Computed values

Compound	Space group	System	Theory	ΔE_f [eV]
Ba3Ti2MnO9	P-3m1, trigonal	neutral O vacancy (V(O)) (next to 1 Mn and 1 Ti), 30-atom cell, from the pure elements	GGA-PBEsol	3.7
Ti3Ir2Ga3	P-62m	neutral Ga-on-Ti antisite, 24-atom cell, from the pure elements	SevenNet-l3i5 (machine-learned potential)	0.6